{"formula": "TiMoS2Se2", "sg": "P3m1, trigonal", "case": "neutral S-on-Se antisite (next to 3 Ti), 24 atoms per supercell, pure elements as reference", "xc": "PET-MAD-S 1.6 (machine-learned potential)", "remark": "doubtful: it includes the strain energy of another functional's geometry", "ΔE_f [eV]": -0.39}
{"formula": "W2RuIrO8", "sg": "Cmm2, orthorhombic", "case": "neutral Ir-on-W antisite (site 2 of 2), 24 atoms per supercell, pure elements as reference", "xc": "GGA-PBEsol", "ΔE_f [eV]": 3.45}